When IrCo<sub>2</sub>Al<sub>4</sub> (R-3m) is calculated with DFT (r2SCAN), the length of lattice vector a is 4.083 Å, the c-axis length is 19.44 Å, the ρ is 7.420 g cm⁻³, the mean nearest-neighbour distance is 2.423 Å and the shortest interatomic distance is 2.394 Å.